At the rVV10 level, HfSe<sub>3</sub>Tl<sub>2</sub> (P2<sub>1</sub>/m) shows a hole mass (harmonic mean over directions) of 0.322 m_e.
At the HSE06 hybrid DFT level, HgMgSe<sub>2</sub>Te<sub>2</sub>Zn<sub>2</sub> (Pm) shows a hole mass (harmonic mean over directions) of 0.254 m_e and an energy of mixing from Zn3HgSe2Te2 and Mg3HgSe2Te2 in the Amm2 structure of 7.594 meV/atom.